First-principles data

According to BEEF-vdW, Y2ZnIn (space group Imm2, orthorhombic) has a formation energy of -0.3 eV/atom.